Relaxed structures from a DFT study of the etch step (*N)2HfF2 + HF(g) + H2O(g) → (*N)HfF3 + *NH + H2O(g) (HF breaking the Hf-N back bond, with H2O as the proton's relay; once the site has reacted with 1 HF; Hf in place of the reacting Si atom; the site also has a dative bond to *NH; the site also has a dative bond to *NH2) on β-Si3N4(0001) with 6.0 NH2 and 6.0 NH per nm²

They can include metastable forms, forms that only their symmetry keeps from distorting, and reference structures, such as a clean host or a free molecule. Many lattices were held, and may come from another functional. Learned potentials proposed many of the starting structures, and made any amorphous part.

A slab (3 F, 47 H, 1 Hf, 68 N, 1 O and 44 Si atoms), relaxed in r2SCAN+rVV10 with the first 60 atoms held:
164
Lattice="13.1581 0 0 -6.5791 11.3953 0 0 0 25" pbc="T T F"
H 10.907 0.976 6
H 6.859 1.361 6
H 1.971 1.461 6
H 4.328 4.775 6
H 0.28 5.159 6
H 8.55 5.26 6
H -2.251 8.573 6
H 6.859 8.958 6
H 1.971 9.058 6
H 4.546 1.866 6.36
H -0.657 2.727 6.36
H 9.269 3.005 6.359
H -2.033 5.664 6.36
H 5.922 6.525 6.36
H 2.689 6.803 6.359
H 4.546 9.463 6.36
H -0.657 10.323 6.36
H -3.89 10.602 6.359
N 8.772 0 7.197
Si 10.487 0.212 7.197
Si 7.731 1.379 7.197
Si 1.52 2.207 7.197
N -0.203 2.392 7.197
N 4.609 2.426 7.197
N 8.752 2.779 7.197
N 2.193 3.798 7.197
Si 3.908 4.011 7.197
Si 1.152 5.177 7.197
Si 8.099 6.006 7.197
N -1.97 6.225 7.197
N 6.376 6.191 7.197
N 2.173 6.577 7.197
N -4.386 7.597 7.197
Si -2.672 7.809 7.197
Si 7.731 8.975 7.197
Si 1.52 9.804 7.197
N -0.203 9.989 7.197
N 4.609 10.023 7.197
N -4.406 10.375 7.197
N 4.386 0 8.649
N 10.985 1.02 8.649
N 1.97 1.372 8.649
N 6.783 1.406 8.649
Si 5.059 1.591 8.649
Si -1.152 2.42 8.649
Si 9.251 3.586 8.649
N -2.193 3.799 8.649
N 4.406 4.818 8.649
N 0.203 5.205 8.649
N 8.549 5.171 8.649
Si -1.52 5.389 8.649
Si 5.427 6.218 8.649
Si 2.672 7.384 8.649
N 4.386 7.597 8.649
N -2.173 8.617 8.649
N 1.97 8.969 8.649
N 6.782 9.003 8.649
Si 5.059 9.188 8.649
Si -1.152 10.017 8.649
Si -3.908 11.183 8.649
N 8.774 0.02 10.132
Si 10.497 0.211 10.112
Si 7.731 1.406 10.11
Si 1.513 2.196 10.12
N -0.221 2.411 10.106
N 4.608 2.41 10.092
N 8.75 2.811 10.106
Si 3.914 4.001 10.114
Si 1.16 5.182 10.115
Si 8.076 5.999 10.104
N -1.944 6.218 10.095
N 6.355 6.186 10.098
N 2.175 6.591 10.097
N 8.771 7.58 10.131
Si -2.665 7.794 10.101
Si 7.742 8.962 10.087
Si 1.521 9.814 10.101
N -0.202 9.974 10.082
N 4.623 10.022 10.093
N -4.36 10.319 10.054
N 2.196 3.792 10.151
N 1.951 1.277 11.48
Si 5.054 1.559 11.534
Si -1.192 2.438 11.536
Si 2.673 7.421 11.545
Si 5.076 9.187 11.545
Si -1.137 9.971 11.538
Si -3.859 11.162 11.461
N 11.009 1.001 11.588
N 6.781 1.455 11.572
Si 9.227 3.636 11.565
N 10.946 3.827 11.625
N 4.416 4.779 11.587
N 0.236 5.196 11.592
N 8.509 5.206 11.58
Si -1.488 5.403 11.561
Si 5.403 6.204 11.559
N 4.392 7.604 11.594
N -2.172 8.591 11.556
N 1.967 8.995 11.554
N 6.814 9.063 11.561
N -2.156 11.354 11.579
N 4.344 2.336 12.896
N 8.743 2.749 12.947
N -2.031 6.262 12.933
N 6.411 6.309 12.936
N 2.21 6.548 12.933
N -0.152 9.997 12.925
N 4.579 10.034 12.937
Si 10.463 0.186 13.042
Si 7.725 1.376 13.028
N -0.252 2.5 13.024
Si 8.096 6.078 13.031
Si -2.661 7.84 13.047
Si 7.785 9.054 12.979
Si 1.537 9.805 13.044
N -4.346 10.438 12.954
N 8.761 0.009 13.136
Si 3.895 4.007 13.076
Si 1.194 5.185 13.067
N -4.387 7.673 13.188
H -0.342 3.443 13.43
N 2.207 3.833 13.352
Hf 1.869 1.777 13.48
H -2.419 5.631 13.634
H -3.541 10.307 13.573
H -0.56 10.587 13.645
H -0.82 1.97 13.693
H 9.459 2.791 13.668
H 2.886 6.689 13.682
H 5.923 6.83 13.677
H 4.434 9.369 13.706
H 4.672 1.903 13.758
N 6.737 1.365 14.442
H 5.514 5.077 14.418
N 0.13 5.156 14.425
N 8.654 5.254 14.439
N 10.917 0.98 14.51
N 4.631 4.594 14.502
H -0.549 5.894 14.549
N -2.204 8.682 14.452
N 1.855 9.025 14.536
N 6.856 9.287 14.506
H 6.531 10.26 14.508
H 8.295 4.325 14.613
H 1.417 8.113 14.608
F 0.59 0.774 14.703
H 5.964 8.625 14.705
H -1.247 8.921 14.656
H 6.331 2.221 14.8
F 4.824 7.905 14.787
H 11.808 0.763 14.948
H 2.809 8.922 14.871
F 3.086 1.151 14.962
H 7.038 0.77 15.202
H 10.185 1.016 15.206
H 4.052 5.056 15.188
H -2.838 8.884 15.214
H 0.555 4.875 15.298
H 8.649 5.809 15.285
H 7.536 9.263 15.277
H -3.978 11.095 15.815
O -4.119 10.217 16.235
H -4.114 10.392 17.18

A slab (3 F, 47 H, 1 Hf, 68 N, 1 O and 44 Si atoms), relaxed in r2SCAN+rVV10 with the first 60 atoms held:
164
Lattice="13.1581 0 0 -6.5791 11.3953 0 0 0 25" pbc="T T F"
H 10.907 0.976 6
H 6.859 1.361 6
H 1.971 1.461 6
H 4.328 4.775 6
H 0.28 5.159 6
H 8.55 5.26 6
H -2.251 8.573 6
H 6.859 8.958 6
H 1.971 9.058 6
H 4.546 1.866 6.36
H -0.657 2.727 6.36
H 9.269 3.005 6.359
H -2.033 5.664 6.36
H 5.922 6.525 6.36
H 2.689 6.803 6.359
H 4.546 9.463 6.36
H -0.657 10.323 6.36
H -3.89 10.602 6.359
N 8.772 0 7.197
Si 10.487 0.212 7.197
Si 7.731 1.379 7.197
Si 1.52 2.207 7.197
N -0.203 2.392 7.197
N 4.609 2.426 7.197
N 8.752 2.779 7.197
N 2.193 3.798 7.197
Si 3.908 4.011 7.197
Si 1.152 5.177 7.197
Si 8.099 6.006 7.197
N -1.97 6.225 7.197
N 6.376 6.191 7.197
N 2.173 6.577 7.197
N -4.386 7.597 7.197
Si -2.672 7.809 7.197
Si 7.731 8.975 7.197
Si 1.52 9.804 7.197
N -0.203 9.989 7.197
N 4.609 10.023 7.197
N -4.406 10.375 7.197
N 4.386 0 8.649
N 10.985 1.02 8.649
N 1.97 1.372 8.649
N 6.783 1.406 8.649
Si 5.059 1.591 8.649
Si -1.152 2.42 8.649
Si 9.251 3.586 8.649
N -2.193 3.799 8.649
N 4.406 4.818 8.649
N 0.203 5.205 8.649
N 8.549 5.171 8.649
Si -1.52 5.389 8.649
Si 5.427 6.218 8.649
Si 2.672 7.384 8.649
N 4.386 7.597 8.649
N -2.173 8.617 8.649
N 1.97 8.969 8.649
N 6.782 9.003 8.649
Si 5.059 9.188 8.649
Si -1.152 10.017 8.649
Si -3.908 11.183 8.649
N 8.776 0.015 10.13
Si 10.498 0.209 10.112
Si 7.734 1.4 10.107
Si 1.513 2.195 10.123
N -0.221 2.408 10.109
N 4.613 2.414 10.091
N 8.751 2.807 10.102
N 2.193 3.792 10.146
Si 3.911 4.001 10.112
Si 1.159 5.182 10.114
Si 8.074 5.997 10.105
N -1.949 6.217 10.095
N 6.353 6.188 10.1
N 2.174 6.591 10.097
N 8.77 7.579 10.131
Si -2.667 7.794 10.098
Si 7.743 8.963 10.085
Si 1.52 9.811 10.103
N -0.203 9.975 10.082
N 4.624 10.02 10.094
N -4.358 10.32 10.057
N 1.952 1.278 11.483
Si 5.064 1.568 11.535
Si -1.194 2.434 11.539
Si 5.075 9.185 11.548
Si -1.138 9.979 11.538
Si -3.856 11.168 11.465
N 11.007 0.997 11.588
N 6.789 1.448 11.567
Si 9.226 3.628 11.56
N 10.943 3.823 11.62
N 4.404 4.787 11.581
N 0.228 5.199 11.586
N 8.506 5.197 11.579
Si -1.494 5.399 11.559
Si 5.396 6.205 11.559
Si 2.666 7.417 11.552
N 4.387 7.605 11.604
N -2.173 8.595 11.554
N 1.958 8.989 11.558
N 6.813 9.061 11.56
N -2.154 11.364 11.583
N 4.386 2.365 12.89
N 8.755 2.735 12.944
N -2.046 6.251 12.933
N 6.404 6.298 12.933
N 2.201 6.544 12.937
N -0.165 9.992 12.932
N 4.586 10.034 12.94
Si 10.461 0.181 13.04
Si 7.728 1.366 13.024
N -0.279 2.498 13.046
Si 8.088 6.06 13.033
Si -2.669 7.832 13.027
Si 7.796 9.05 12.965
Si 1.526 9.796 13.049
N -4.34 10.434 12.953
Si 3.879 4.015 13.062
Si 1.187 5.178 13.059
N 2.18 11.392 13.133
N -4.392 7.659 13.178
N 2.19 3.82 13.322
H -0.358 3.447 13.442
Hf 1.831 1.771 13.492
H 9.488 2.754 13.649
H -2.456 5.626 13.629
H -3.552 10.307 13.598
H -0.557 10.608 13.64
H -0.874 1.984 13.708
H 2.909 6.613 13.669
H 5.914 6.753 13.704
H 4.4 9.38 13.708
H 4.605 1.886 13.76
N 6.746 1.336 14.439
N 0.119 5.144 14.415
N 8.629 5.237 14.449
N -2.24 8.727 14.435
N 10.91 0.977 14.508
H 8.334 4.27 14.504
N 4.491 4.762 14.468
H -0.567 5.877 14.528
N 1.84 9.019 14.54
N 6.903 9.288 14.528
H 5.454 5.016 14.62
H 1.442 8.087 14.587
H -1.264 8.914 14.619
F 0.564 0.684 14.671
H 5.937 8.815 14.664
H 6.829 10.309 14.68
H 6.305 2.176 14.786
H 11.791 0.728 14.948
F 4.729 8.055 14.933
H 2.791 8.944 14.893
F 3.066 1.354 14.975
H 7.078 0.765 15.205
H 10.175 1.023 15.201
H 4.002 4.571 15.329
H 0.545 4.881 15.293
H 8.321 5.727 15.285
H -2.719 8.438 15.279
H 7.474 8.897 15.281
H 5.741 7.243 15.892
O 6.574 6.868 16.285
H 6.372 6.709 17.21

A slab (2 F, 44 H, 1 Hf, 68 N and 44 Si atoms), relaxed in r2SCAN+rVV10 with the first 60 atoms held:
159
Lattice="13.1581 0 0 -6.5791 11.3953 0 0 0 25" pbc="T T F"
H 10.907 0.976 6
H 6.859 1.361 6
H 1.971 1.461 6
H 4.328 4.775 6
H 0.28 5.159 6
H 8.55 5.26 6
H -2.251 8.573 6
H 6.859 8.958 6
H 1.971 9.058 6
H 4.546 1.866 6.36
H -0.657 2.727 6.36
H 9.269 3.005 6.359
H -2.033 5.664 6.36
H 5.922 6.525 6.36
H 2.689 6.803 6.359
H 4.546 9.463 6.36
H -0.657 10.323 6.36
H -3.89 10.602 6.359
N 8.772 0 7.197
Si 10.487 0.212 7.197
Si 7.731 1.379 7.197
Si 1.52 2.207 7.197
N -0.203 2.392 7.197
N 4.609 2.426 7.197
N 8.752 2.779 7.197
N 2.193 3.798 7.197
Si 3.908 4.011 7.197
Si 1.152 5.177 7.197
Si 8.099 6.006 7.197
N -1.97 6.225 7.197
N 6.376 6.191 7.197
N 2.173 6.577 7.197
N -4.386 7.597 7.197
Si -2.672 7.809 7.197
Si 7.731 8.975 7.197
Si 1.52 9.804 7.197
N -0.203 9.989 7.197
N 4.609 10.023 7.197
N -4.406 10.375 7.197
N 4.386 0 8.649
N 10.985 1.02 8.649
N 1.97 1.372 8.649
N 6.783 1.406 8.649
Si 5.059 1.591 8.649
Si -1.152 2.42 8.649
Si 9.251 3.586 8.649
N -2.193 3.799 8.649
N 4.406 4.818 8.649
N 0.203 5.205 8.649
N 8.549 5.171 8.649
Si -1.52 5.389 8.649
Si 5.427 6.218 8.649
Si 2.672 7.384 8.649
N 4.386 7.597 8.649
N -2.173 8.617 8.649
N 1.97 8.969 8.649
N 6.782 9.003 8.649
Si 5.059 9.188 8.649
Si -1.152 10.017 8.649
Si -3.908 11.183 8.649
N 8.775 0.01 10.128
Si 10.496 0.208 10.109
Si 7.735 1.396 10.104
Si 1.513 2.194 10.125
N -0.223 2.41 10.108
N 4.616 2.415 10.092
N 8.75 2.804 10.1
N 2.193 3.792 10.145
Si 3.909 4 10.108
Si 1.16 5.181 10.111
Si 8.076 6.001 10.099
N -1.947 6.223 10.092
N 6.354 6.183 10.098
N 2.178 6.591 10.098
N 8.77 7.58 10.126
Si -2.67 7.798 10.096
Si 7.741 8.966 10.097
Si 1.518 9.808 10.102
N -0.205 9.978 10.083
N 4.621 10.016 10.1
N -4.358 10.324 10.062
N 1.948 1.284 11.489
Si 5.068 1.574 11.539
Si -1.204 2.44 11.53
N -2.18 8.607 11.548
Si -1.143 9.987 11.538
Si -3.87 11.167 11.48
N 10.983 1.016 11.578
N 6.792 1.437 11.561
Si 9.224 3.627 11.556
N 10.939 3.832 11.619
N 4.395 4.794 11.575
N 0.224 5.193 11.579
N 8.513 5.198 11.567
Si -1.497 5.406 11.554
Si 5.404 6.198 11.558
Si 2.672 7.411 11.555
N 4.395 7.599 11.632
N 1.965 8.984 11.557
N 6.821 9.046 11.568
Si 5.092 9.184 11.552
N -2.162 11.372 11.601
N 4.448 2.401 12.897
N 8.738 2.745 12.942
N -2.032 6.269 12.927
N 6.422 6.261 12.934
N 2.191 6.534 12.942
N -0.156 9.985 12.922
N 4.599 10.061 12.924
Si 10.459 0.194 13.035
Si 7.721 1.368 13.022
N -0.301 2.495 13.041
Si 3.865 4.015 13.048
Si 8.117 6.071 13.012
Si -2.672 7.848 13.023
Si 7.748 9.055 13.038
Si 1.535 9.803 13.037
N -4.385 10.46 12.975
N 8.76 0.005 13.137
Si 1.177 5.16 13.051
N -4.386 7.666 13.174
N 2.181 3.802 13.317
H -0.376 3.443 13.442
Hf 1.785 1.746 13.505
H -2.431 5.636 13.621
H 2.948 6.498 13.626
H 6.025 6.881 13.636
H -3.607 10.345 13.632
H -0.553 10.578 13.647
H -0.902 1.983 13.699
H 9.453 2.792 13.663
H 4.534 1.868 13.758
H 4.798 9.554 13.78
N 6.754 1.321 14.444
N 4.445 4.852 14.441
N 0.108 5.125 14.409
N 8.673 5.239 14.423
N -2.233 8.74 14.427
N 10.921 0.955 14.514
H 5.436 5.036 14.518
H -0.553 5.879 14.531
N 1.878 9.042 14.534
N 6.784 9.082 14.481
H 8.312 4.308 14.585
H 1.71 8.045 14.576
H -1.258 8.892 14.641
F 0.548 0.773 14.761
H 6.24 2.123 14.775
H 6.638 10.034 14.814
H 11.82 0.743 14.941
F 3.096 1.364 14.941
H 2.747 9.265 14.999
H 7.088 0.753 15.21
H 10.194 1.053 15.208
H 7.226 8.56 15.229
H 4.052 4.522 15.314
H 0.54 4.851 15.281
H 8.672 5.784 15.275
H -2.772 8.545 15.259

A slab (3 F, 47 H, 1 Hf, 68 N, 1 O and 44 Si atoms), relaxed in r2SCAN+rVV10 with the first 60 atoms held:
164
Lattice="13.1581 0 0 -6.5791 11.3953 0 0 0 25" pbc="T T F"
H 10.907 0.976 6
H 6.859 1.361 6
H 1.971 1.461 6
H 4.328 4.775 6
H 0.28 5.159 6
H 8.55 5.26 6
H -2.251 8.573 6
H 6.859 8.958 6
H 1.971 9.058 6
H 4.546 1.866 6.36
H -0.657 2.727 6.36
H 9.269 3.005 6.359
H -2.033 5.664 6.36
H 5.922 6.525 6.36
H 2.689 6.803 6.359
H 4.546 9.463 6.36
H -0.657 10.323 6.36
H -3.89 10.602 6.359
N 8.772 0 7.197
Si 10.487 0.212 7.197
Si 7.731 1.379 7.197
Si 1.52 2.207 7.197
N -0.203 2.392 7.197
N 4.609 2.426 7.197
N 8.752 2.779 7.197
N 2.193 3.798 7.197
Si 3.908 4.011 7.197
Si 1.152 5.177 7.197
Si 8.099 6.006 7.197
N -1.97 6.225 7.197
N 6.376 6.191 7.197
N 2.173 6.577 7.197
N -4.386 7.597 7.197
Si -2.672 7.809 7.197
Si 7.731 8.975 7.197
Si 1.52 9.804 7.197
N -0.203 9.989 7.197
N 4.609 10.023 7.197
N -4.406 10.375 7.197
N 4.386 0 8.649
N 10.985 1.02 8.649
N 1.97 1.372 8.649
N 6.783 1.406 8.649
Si 5.059 1.591 8.649
Si -1.152 2.42 8.649
Si 9.251 3.586 8.649
N -2.193 3.799 8.649
N 4.406 4.818 8.649
N 0.203 5.205 8.649
N 8.549 5.171 8.649
Si -1.52 5.389 8.649
Si 5.427 6.218 8.649
Si 2.672 7.384 8.649
N 4.386 7.597 8.649
N -2.173 8.617 8.649
N 1.97 8.969 8.649
N 6.782 9.003 8.649
Si 5.059 9.188 8.649
Si -1.152 10.017 8.649
Si -3.908 11.183 8.649
N 8.779 0.007 10.115
Si 10.498 0.205 10.107
Si 7.744 1.392 10.097
Si 1.508 2.194 10.125
N -0.226 2.41 10.113
N 4.618 2.416 10.092
N 8.749 2.806 10.1
N 2.192 3.79 10.145
Si 3.905 3.997 10.094
Si 1.155 5.181 10.111
Si 8.077 6.002 10.102
N -1.945 6.224 10.094
N 6.353 6.179 10.099
N 2.175 6.585 10.096
N 8.768 7.582 10.12
Si -2.672 7.8 10.097
Si 7.737 8.968 10.104
Si 1.519 9.807 10.103
N -0.207 9.979 10.087
N 4.621 10.016 10.099
N -4.36 10.33 10.068
N 1.947 1.295 11.499
N 6.803 1.425 11.549
Si 5.089 1.569 11.53
Si -1.218 2.441 11.532
N -2.187 8.612 11.548
Si -1.14 9.984 11.548
Si -3.868 11.174 11.485
N 10.982 1.013 11.576
Si 9.213 3.63 11.561
N 10.93 3.835 11.622
N 4.39 4.794 11.564
N 0.221 5.178 11.582
N 8.498 5.198 11.576
Si -1.501 5.408 11.561
Si 5.4 6.209 11.553
Si 2.671 7.408 11.551
N 4.392 7.598 11.6
N 1.968 8.982 11.551
N 6.817 9.052 11.575
Si 5.086 9.183 11.554
N -2.159 11.377 11.613
N 4.536 2.424 12.899
N 8.732 2.74 12.947
N -2.039 6.275 12.934
N 2.203 6.513 12.923
N -0.156 9.974 12.936
N 4.571 10.034 12.931
Si 10.458 0.176 13.029
Si 7.727 1.351 13.012
Si 3.826 3.969 12.969
Si 8.093 6.077 13.023
N 6.386 6.246 12.954
Si -2.695 7.851 13.02
Si 1.541 9.787 13.042
N -4.404 10.5 12.993
N -0.338 2.489 13.064
Si 1.182 5.16 13.051
N -4.408 7.672 13.14
Si 7.737 9.072 13.061
N 2.184 11.389 13.106
N 2.174 3.776 13.316
H -0.373 3.448 13.448
Hf 1.701 1.699 13.517
H -2.456 5.651 13.628
H -3.619 10.349 13.639
H -0.526 10.613 13.638
H 4.441 1.837 13.725
H -0.989 2.02 13.719
H 9.455 2.772 13.661
H 2.765 6.761 13.742
H 5.963 6.841 13.667
H 4.963 9.617 13.778
N 6.764 1.253 14.436
H 5.577 4.724 14.4
N 0.123 5.126 14.412
N 8.646 5.255 14.439
N -2.289 8.763 14.42
N 10.919 0.962 14.501
H 8.344 4.292 14.519
N 4.558 4.682 14.479
H -0.565 5.859 14.517
N 1.866 9.019 14.534
N 6.809 9.167 14.494
H -1.322 8.953 14.641
H 1.346 8.161 14.675
F 0.527 0.747 14.819
H 6.197 2.016 14.768
H 4.265 5.732 14.755
H 2.826 8.823 14.801
H 11.798 0.692 14.938
F 3.086 1.462 14.922
H 6.809 10.083 14.931
F 4.075 7.027 15.086
H 7.156 0.721 15.201
H 10.184 1.002 15.193
H 6.865 8.423 15.184
H -2.831 8.552 15.247
H 4.301 4.074 15.257
H 0.551 4.872 15.292
H 8.395 5.759 15.285
H 5.423 6.961 15.942
O 6.335 6.789 16.301
H 6.275 6.977 17.242

A slab (2 F, 44 H, 1 Hf, 68 N and 44 Si atoms), relaxed in r2SCAN+rVV10 with the first 60 atoms held:
159
Lattice="13.1581 0 0 -6.5791 11.3953 0 0 0 25" pbc="T T F"
H 10.907 0.976 6
H 6.859 1.361 6
H 1.971 1.461 6
H 4.328 4.775 6
H 0.28 5.159 6
H 8.55 5.26 6
H -2.251 8.573 6
H 6.859 8.958 6
H 1.971 9.058 6
H 4.546 1.866 6.36
H -0.657 2.727 6.36
H 9.269 3.005 6.359
H -2.033 5.664 6.36
H 5.922 6.525 6.36
H 2.689 6.803 6.359
H 4.546 9.463 6.36
H -0.657 10.323 6.36
H -3.89 10.602 6.359
N 8.772 0 7.197
Si 10.487 0.212 7.197
Si 7.731 1.379 7.197
Si 1.52 2.207 7.197
N -0.203 2.392 7.197
N 4.609 2.426 7.197
N 8.752 2.779 7.197
N 2.193 3.798 7.197
Si 3.908 4.011 7.197
Si 1.152 5.177 7.197
Si 8.099 6.006 7.197
N -1.97 6.225 7.197
N 6.376 6.191 7.197
N 2.173 6.577 7.197
N -4.386 7.597 7.197
Si -2.672 7.809 7.197
Si 7.731 8.975 7.197
Si 1.52 9.804 7.197
N -0.203 9.989 7.197
N 4.609 10.023 7.197
N -4.406 10.375 7.197
N 4.386 0 8.649
N 10.985 1.02 8.649
N 1.97 1.372 8.649
N 6.783 1.406 8.649
Si 5.059 1.591 8.649
Si -1.152 2.42 8.649
Si 9.251 3.586 8.649
N -2.193 3.799 8.649
N 4.406 4.818 8.649
N 0.203 5.205 8.649
N 8.549 5.171 8.649
Si -1.52 5.389 8.649
Si 5.427 6.218 8.649
Si 2.672 7.384 8.649
N 4.386 7.597 8.649
N -2.173 8.617 8.649
N 1.97 8.969 8.649
N 6.782 9.003 8.649
Si 5.059 9.188 8.649
Si -1.152 10.017 8.649
Si -3.908 11.183 8.649
N 8.777 0.008 10.125
Si 10.496 0.207 10.108
Si 7.737 1.394 10.102
Si 1.512 2.195 10.125
N -0.224 2.409 10.109
N 4.617 2.415 10.092
N 8.749 2.804 10.099
N 2.193 3.792 10.143
Si 3.909 4 10.108
Si 1.16 5.181 10.11
Si 8.076 6.002 10.099
N -1.948 6.223 10.092
N 6.354 6.183 10.098
N 2.178 6.59 10.098
N 8.77 7.581 10.125
Si -2.671 7.799 10.096
Si 7.741 8.967 10.097
Si 1.518 9.807 10.102
N -0.205 9.978 10.084
N 4.622 10.016 10.1
N -4.358 10.326 10.063
N 1.947 1.288 11.492
Si 5.074 1.576 11.539
Si -1.208 2.441 11.53
N -2.182 8.609 11.547
Si -1.143 9.989 11.539
Si -3.868 11.171 11.48
N 10.981 1.016 11.578
N 6.795 1.433 11.558
Si 9.222 3.628 11.556
N 10.937 3.833 11.619
N 4.393 4.795 11.574
N 0.223 5.191 11.578
N 8.513 5.199 11.568
Si -1.498 5.407 11.554
Si 5.404 6.198 11.558
Si 2.673 7.409 11.555
N 4.396 7.599 11.631
N 1.967 8.983 11.556
N 6.821 9.046 11.57
Si 5.092 9.184 11.553
N -2.161 11.375 11.604
N 4.477 2.412 12.899
N 8.735 2.745 12.941
N -2.032 6.272 12.928
N 6.42 6.259 12.936
N 2.193 6.527 12.938
N -0.155 9.983 12.923
N 4.599 10.061 12.925
Si 10.458 0.193 13.034
Si 7.721 1.366 13.02
N -0.313 2.492 13.047
Si 3.863 4.012 13.046
Si 1.179 5.154 13.047
Si 8.115 6.072 13.013
Si -2.674 7.851 13.023
Si 7.749 9.059 13.04
Si 1.537 9.801 13.036
N -4.388 10.469 12.976
N 8.76 0.003 13.134
N -4.387 7.668 13.172
N 2.177 3.79 13.309
H -0.376 3.443 13.443
Hf 1.763 1.736 13.507
H -2.428 5.64 13.623
H 2.948 6.492 13.624
H 6.015 6.866 13.643
H -3.608 10.349 13.631
H -0.544 10.588 13.643
H -0.93 1.993 13.703
H 9.443 2.801 13.668
H 4.502 1.86 13.751
H 4.838 9.573 13.783
N 6.758 1.307 14.444
N 4.422 4.86 14.442
N 0.112 5.125 14.407
N 8.67 5.241 14.425
N -2.239 8.747 14.426
N 10.923 0.957 14.512
H 5.414 5.027 14.542
H -0.546 5.881 14.529
N 1.879 9.038 14.532
N 6.79 9.105 14.486
H 8.299 4.315 14.59
H 1.699 8.043 14.573
H -1.265 8.909 14.639
F 0.54 0.754 14.769
H 6.208 2.089 14.765
H 6.683 10.06 14.825
H 11.816 0.727 14.942
F 3.092 1.374 14.932
H 2.757 9.244 14.987
H 7.1 0.748 15.212
H 10.194 1.057 15.204
H 7.198 8.555 15.233
H 4.009 4.527 15.305
H 0.544 4.851 15.28
H 8.674 5.789 15.274
H -2.778 8.554 15.259

A slab (3 F, 47 H, 1 Hf, 68 N, 1 O and 44 Si atoms), relaxed in r2SCAN+rVV10 with the first 60 atoms held:
164
Lattice="13.1581 0 0 -6.5791 11.3953 0 0 0 25" pbc="T T F"
H 10.907 0.976 6
H 6.859 1.361 6
H 1.971 1.461 6
H 4.328 4.775 6
H 0.28 5.159 6
H 8.55 5.26 6
H -2.251 8.573 6
H 6.859 8.958 6
H 1.971 9.058 6
H 4.546 1.866 6.36
H -0.657 2.727 6.36
H 9.269 3.005 6.359
H -2.033 5.664 6.36
H 5.922 6.525 6.36
H 2.689 6.803 6.359
H 4.546 9.463 6.36
H -0.657 10.323 6.36
H -3.89 10.602 6.359
N 8.772 0 7.197
Si 10.487 0.212 7.197
Si 7.731 1.379 7.197
Si 1.52 2.207 7.197
N -0.203 2.392 7.197
N 4.609 2.426 7.197
N 8.752 2.779 7.197
N 2.193 3.798 7.197
Si 3.908 4.011 7.197
Si 1.152 5.177 7.197
Si 8.099 6.006 7.197
N -1.97 6.225 7.197
N 6.376 6.191 7.197
N 2.173 6.577 7.197
N -4.386 7.597 7.197
Si -2.672 7.809 7.197
Si 7.731 8.975 7.197
Si 1.52 9.804 7.197
N -0.203 9.989 7.197
N 4.609 10.023 7.197
N -4.406 10.375 7.197
N 4.386 0 8.649
N 10.985 1.02 8.649
N 1.97 1.372 8.649
N 6.783 1.406 8.649
Si 5.059 1.591 8.649
Si -1.152 2.42 8.649
Si 9.251 3.586 8.649
N -2.193 3.799 8.649
N 4.406 4.818 8.649
N 0.203 5.205 8.649
N 8.549 5.171 8.649
Si -1.52 5.389 8.649
Si 5.427 6.218 8.649
Si 2.672 7.384 8.649
N 4.386 7.597 8.649
N -2.173 8.617 8.649
N 1.97 8.969 8.649
N 6.782 9.003 8.649
Si 5.059 9.188 8.649
Si -1.152 10.017 8.649
Si -3.908 11.183 8.649
N 8.774 0.017 10.122
Si 10.496 0.211 10.108
Si 7.733 1.401 10.107
Si 1.512 2.193 10.123
N -0.221 2.412 10.106
N 4.609 2.412 10.093
N 8.749 2.809 10.105
N 2.194 3.791 10.15
Si 3.908 3.999 10.103
Si 1.158 5.181 10.113
Si 8.08 6.002 10.099
N -1.943 6.221 10.096
N 6.358 6.179 10.094
N 2.175 6.588 10.097
N 8.77 7.581 10.121
Si -2.67 7.797 10.097
Si 7.735 8.965 10.103
Si 1.522 9.814 10.099
N -0.203 9.979 10.083
N 4.618 10.02 10.097
N -4.362 10.324 10.063
N 1.952 1.285 11.488
Si 5.06 1.559 11.532
Si -1.199 2.442 11.532
Si 5.406 6.21 11.547
Si 2.674 7.418 11.546
N -2.175 8.603 11.547
N 1.973 8.993 11.549
Si -1.135 9.978 11.541
Si -3.871 11.162 11.481
N 10.984 1.024 11.574
N 6.783 1.449 11.566
Si 9.225 3.631 11.564
N 10.943 3.833 11.632
N 4.404 4.789 11.575
N 0.232 5.186 11.589
N 8.514 5.203 11.57
Si -1.491 5.408 11.562
N 4.395 7.598 11.594
N 6.817 9.052 11.578
Si 5.084 9.185 11.553
N -2.162 11.359 11.597
N 4.394 2.36 12.9
N -2.026 6.275 12.936
N 6.415 6.271 12.928
N 2.198 6.543 12.928
N -0.15 9.979 12.93
N 4.556 10.037 12.925
Si 10.46 0.189 13.026
Si 7.722 1.37 13.025
N -0.27 2.488 13.033
N 8.728 2.757 12.955
Si 3.865 3.998 13.021
Si 8.111 6.084 13.011
Si -2.678 7.85 13.021
Si 1.548 9.802 13.037
N -4.387 10.479 12.99
N 8.761 0.011 13.106
Si 1.189 5.181 13.064
N -4.39 7.674 13.144
Si 7.745 9.068 13.059
N 2.201 3.82 13.346
H -0.343 3.434 13.436
Hf 1.82 1.748 13.501
H -2.435 5.644 13.626
H -3.596 10.336 13.628
H -0.552 10.577 13.647
H -0.867 1.978 13.699
H 9.457 2.777 13.664
H 2.806 6.756 13.719
H 5.953 6.793 13.672
H 4.679 1.891 13.756
H 5.023 9.682 13.761
H 5.654 4.726 14.311
N 0.129 5.143 14.424
N 8.661 5.266 14.43
N -2.264 8.753 14.426
N 10.936 0.963 14.496
N 6.759 1.3 14.454
N 4.643 4.703 14.453
H -0.557 5.876 14.536
N 1.875 9.044 14.537
N 6.837 9.219 14.499
H 8.35 4.318 14.589
H 1.416 8.149 14.658
H -1.297 8.913 14.667
F 0.595 0.812 14.787
H 4.423 5.97 14.764
H 2.844 8.923 14.811
H 11.827 0.709 14.918
H 6.364 2.106 14.919
F 3.1 1.339 15.007
F 4.355 7.061 14.965
H 6.893 10.109 14.98
H 6.504 8.463 15.077
H 7.078 0.641 15.153
H 10.212 0.991 15.201
H -2.835 8.579 15.242
H 4.465 4.125 15.283
H 0.562 4.882 15.299
H 8.635 5.811 15.281
H 4.099 2.053 16.109
O 4.763 2.645 16.528
H 4.586 2.615 17.472
